According to rev-vdW-DF2, PbCr2SiO6 (P4mm) (cell parameters taken from PbCr2GeO6) has a DOS near EF (about ±0.2 eV) of 0.380 states/eV per atom, a spin polarization near EF of 99.94 % and a maximum spin magnetic moment on a single atom of 2.188 Bohr magnetons.

At the GGA-PBEsol level, HfTi2Nb2N5 (R3m) shows a DOS near EF (about ±0.2 eV) of 0.370 states/eV per atom.

According to GGA-PBE, Ca2FeNbO6 (P4/mmm) has an a of 3.917 Å, a unit cell dimension c of 7.895 Å, a ρ_calc of 4.454 g/cc and a ⟨dNN⟩ of 2.080 Å.

At the SevenNet-0+D3(BJ) (machine-learned potential) level, magnesium niobate (P2/c) shows a bulk modulus B of 91 GPa.

At the PET-OMat-S (machine-learned potential) level, TaMo7 (P2/m) shows an isotropic shear modulus μ (Hill approximation) of 104.1 GPa and a modulus of elasticity (Hill average) of 273.1 GPa.

When CdS (P63mc) at ambient pressure is measured, the static permittivity is 9.4. At the GGA-PBEsol level, wurtzite CdS (P63mc) (at 4 GPa) (remark: doubtful) shows a static relative permittivity of 8.9.

At the SevenNet-0 (machine-learned potential) level, HfTaC2 (R-3m) shows an atomic volume of 11.8 A^3/atom.

According to GGA-PBEsol, a free-standing 2D crystal of zinc(II) oxide (isotropic in-plane strain of +1.5%) has a computed band gap of 0.72 eV.

According to LDA, InGa2AlO6 (Cm) (+3% [010] uniaxial strain) has an effective mass of electrons of 0.25 m0.

According to GGA-PBE, natisite-type lithium titanium silicate has an atomic volume of 10.5 A^3/atom.

According to LDA, LaGe3 (Pm-3m) has a heat of formation of -0.51 eV/atom.

At the GGA-PBEsol level, In2CuCl3 (P-3m1) (cell parameters taken from Li2CuCl3) shows a DOS near EF (about ±0.2 eV) of 0.155 states/eV per atom.

When unstrained GaP (F-43m) is measured, the band gap is 2.35 eV. According to HSE06@PBE, GaP (R-3m) (-0.75% biaxial strain in the (0001) plane) has a computed band gap of 1.35 eV.

According to HSE06@PBE, InGaSSe (P3m1) (+4.5% biaxial strain in the (0001) plane, other dimensions held) (remark: doubtful: a single step from semilocal orbitals may not be sound here) has a computed band gap of 0.60 eV.

According to LDA, Ti2NbVO8 (C2/m) (at a pressure of 3 GPa) has an atomic volume of 10.2 A^3/atom.

According to SevenNet-0 (machine-learned potential), FeMnF4 (Cmmm) has an isotropic shear modulus μ (Hill approximation) of 21.67 GPa and a modulus of elasticity (Hill average) of 59.63 GPa.